DFT results

With scalar-relativistic r2SCAN, we obtain for an isolated pair of neutral Be and Lu atoms (lowest electronic state found, relative to the separate atoms) (remark: not checked against measurements) an interaction energy (0.15 Å apart) of 8512.9 eV, an interaction energy (0.2 Å apart) of 4702.7 eV, an interaction energy (0.25 Å apart) of 2841.5 eV, an interaction energy (0.3 Å apart) of 1844.7 eV, an interaction energy (0.35 Å apart) of 1255.0 eV and an interaction energy (0.4 Å apart) of 877.2 eV.
With scalar-relativistic PBE0, we obtain for a pair of neutral B and Ag atoms in vacuum (lowest state found, referenced to the free atoms) (remark: not checked against measurements) an interaction energy (0.9 Å apart) of 57.46 eV, an interaction energy (1 Å apart) of 34.27 eV, an interaction energy (1.1 Å apart) of 20.63 eV, an interaction energy (1.2 Å apart) of 12.31 eV, an interaction energy (1.3 Å apart) of 7.063 eV and an interaction energy (1.4 Å apart) of 3.686 eV.
With scalar-relativistic ωB97M-V, we obtain for a pair of neutral Be and Mg atoms in vacuum (lowest state found, referenced to the free atoms) (remark: not checked against measurements) an interaction energy (0.05 Å apart) of 9946.2 eV, an interaction energy (0.07 Å apart) of 6379.7 eV, an interaction energy (0.1 Å apart) of 3828.2 eV, an interaction energy (0.125 Å apart) of 2698.7 eV, an interaction energy (0.15 Å apart) of 1987.6 eV and an interaction energy (0.2 Å apart) of 1186.7 eV.
Calculations on a pair of neutral N and As atoms in vacuum (lowest state found, referenced to the free atoms) with scalar-relativistic CCSD(T) (remark: not checked against measurements) yield an interaction energy (1 Å apart) of 32.32 eV, an interaction energy (1.1 Å apart) of 15.78 eV, an interaction energy (1.2 Å apart) of 5.855 eV, an interaction energy (1.3 Å apart) of 0.163 eV, an interaction energy (1.4 Å apart) of -2.882 eV and an interaction energy (1.5 Å apart) of -4.301 eV.
Calculations on a pair of neutral C and Ge atoms in vacuum (lowest state found, referenced to the free atoms) with scalar-relativistic ωB97M-V (remark: not checked against measurements) yield an interaction energy (0.9 Å apart) of 47.15 eV, an interaction energy (1 Å apart) of 28.34 eV, an interaction energy (1.1 Å apart) of 16.11 eV, an interaction energy (1.2 Å apart) of 8.201 eV, an interaction energy (1.3 Å apart) of 3.235 eV and an interaction energy (1.4 Å apart) of 0.263 eV.
With scalar-relativistic r2SCAN, we obtain for a pair of neutral Fe and I atoms in vacuum (lowest state found, referenced to the free atoms) (remark: not checked against measurements) an interaction energy (0.3 Å apart) of 8572.3 eV, an interaction energy (0.35 Å apart) of 5793.4 eV, an interaction energy (0.4 Å apart) of 4058.4 eV, an interaction energy (0.45 Å apart) of 2920.7 eV, an interaction energy (0.5 Å apart) of 2097.3 eV and an interaction energy (0.6 Å apart) of 1124.7 eV.
With scalar-relativistic ωB97M-V, we obtain for a pair of neutral Ge and I atoms in vacuum (lowest state found, referenced to the free atoms) (remark: not checked against measurements) an interaction energy (0.7 Å apart) of 821.1 eV, an interaction energy (0.8 Å apart) of 500.3 eV, an interaction energy (0.9 Å apart) of 306.6 eV, an interaction energy (1 Å apart) of 192.5 eV, an interaction energy (1.1 Å apart) of 124.5 eV and an interaction energy (1.2 Å apart) of 82.40 eV.
With scalar-relativistic ωB97M-V, we obtain for a pair of neutral Ba and Ir atoms in vacuum (lowest state found, referenced to the free atoms) (remark: not checked against measurements; lacks spin-orbit coupling, which matters here) an interaction energy (2 Å apart) of -1.555 eV and an interaction energy (2.2 Å apart) of -2.648 eV.
Calculations on a pair of neutral Cd and Sn atoms in vacuum (lowest state found, referenced to the free atoms) with scalar-relativistic MP2 (remark: not checked against measurements) yield an interaction energy (1.5 Å apart) of 31.28 eV, an interaction energy (1.6 Å apart) of 20.26 eV, an interaction energy (1.8 Å apart) of 8.424 eV, an interaction energy (2 Å apart) of 3.309 eV, an interaction energy (2.2 Å apart) of 1.059 eV and an interaction energy (2.4 Å apart) of 0.100 eV.
With scalar-relativistic ωB97M-V, we obtain for a pair of neutral Sr and Re atoms in vacuum (lowest state found, referenced to the free atoms) (remark: not checked against measurements) an interaction energy (0.8 Å apart) of 598.5 eV, an interaction energy (0.9 Å apart) of 368.0 eV and an interaction energy (1 Å apart) of 229.5 eV.
With scalar-relativistic PBE0, we obtain for a pair of neutral Ti and Pd atoms in vacuum (lowest state found, referenced to the free atoms) (remark: not checked against measurements) an interaction energy (0.25 Å apart) of 10380.0 eV, an interaction energy (0.3 Å apart) of 6834.4 eV, an interaction energy (0.35 Å apart) of 4581.2 eV, an interaction energy (0.4 Å apart) of 3202.1 eV, an interaction energy (0.45 Å apart) of 2306.5 eV and an interaction energy (0.5 Å apart) of 1702.1 eV.
Calculations on a pair of neutral Tc and Os atoms in vacuum (lowest state found, referenced to the free atoms) with scalar-relativistic LDA (remark: not checked against measurements) yield an interaction energy (0.35 Å apart) of 10840.5 eV, an interaction energy (0.4 Å apart) of 7426.1 eV, an interaction energy (0.45 Å apart) of 5163.3 eV, an interaction energy (0.5 Å apart) of 3642.5 eV, an interaction energy (0.6 Å apart) of 1952.3 eV and an interaction energy (0.7 Å apart) of 1116.9 eV.
Calculations on a pair of neutral Cr and Ba atoms in vacuum (lowest state found, referenced to the free atoms) with scalar-relativistic r2SCAN (remark: not checked against measurements) yield an interaction energy (1.3 Å apart) of 44.03 eV, an interaction energy (1.4 Å apart) of 28.62 eV, an interaction energy (1.5 Å apart) of 18.56 eV, an interaction energy (1.6 Å apart) of 11.97 eV, an interaction energy (1.8 Å apart) of 5.110 eV and an interaction energy (2 Å apart) of 2.063 eV.
With scalar-relativistic LDA, we obtain for a pair of neutral Ga and Y atoms in vacuum (lowest state found, referenced to the free atoms) (remark: not checked against measurements) an interaction energy (1.3 Å apart) of 38.52 eV, an interaction energy (1.4 Å apart) of 25.28 eV, an interaction energy (1.5 Å apart) of 16.54 eV, an interaction energy (1.6 Å apart) of 10.72 eV, an interaction energy (1.8 Å apart) of 4.157 eV and an interaction energy (2 Å apart) of 0.879 eV.
With scalar-relativistic r2SCAN, we obtain for an isolated pair of neutral Ne and Xe atoms (lowest electronic state found, relative to the separate atoms) (remark: this method missed its lab check on noble gases' repulsion below 80 eV) an interaction energy (1.8 Å apart) of 6.368 eV, an interaction energy (2 Å apart) of 3.357 eV, an interaction energy (2.2 Å apart) of 1.712 eV, an interaction energy (2.4 Å apart) of 0.844 eV, an interaction energy (2.6 Å apart) of 0.399 eV and an interaction energy (2.8 Å apart) of 0.178 eV.
With scalar-relativistic r2SCAN, we obtain for an isolated pair of neutral S and Hf atoms (lowest electronic state found, relative to the separate atoms) (remark: not checked against measurements; lacks spin-orbit coupling, which matters here) an interaction energy (0.9 Å apart) of 195.7 eV, an interaction energy (1 Å apart) of 122.7 eV, an interaction energy (1.1 Å apart) of 77.36 eV, an interaction energy (1.2 Å apart) of 49.53 eV, an interaction energy (1.3 Å apart) of 31.45 eV and an interaction energy (1.4 Å apart) of 18.51 eV.